Calculated properties

ordered Hf0.5Ti0.5Pd7 in P4/mmm by r2SCAN -> formation enthalpy -0.4 eV atom⁻¹
CuGeAs2 in I-42d by r2SCAN -> formation enthalpy 0.0 eV atom⁻¹
KPrTiO4 in P4/nmm by r2SCAN -> formation enthalpy -3.2 eV atom⁻¹
YMgCo in C2/m by r2SCAN -> formation enthalpy -0.1 eV atom⁻¹
BiNiSe in P3m1 by r²SCAN+rVV10 -> formation enthalpy -0.2 eV atom⁻¹
Ba6GaSi2 in Immm by r2SCAN -> formation enthalpy -0.3 eV atom⁻¹
LaGaF6 in R-3m by r2SCAN -> formation enthalpy -3.7 eV atom⁻¹
La3Ni2Si3 in Cmcm by r2SCAN -> formation enthalpy -0.7 eV atom⁻¹
La6Co2In in Immm by r2SCAN -> formation enthalpy -0.2 eV atom⁻¹
Ti8CN3 in C2/m by r2SCAN -> formation enthalpy -1.2 eV atom⁻¹
AgSb2S4 in C2/c by r2SCAN -> formation enthalpy -0.2 eV atom⁻¹
Na2PaBr6 in P-31c by r²SCAN+rVV10 -> formation enthalpy -1.7 eV atom⁻¹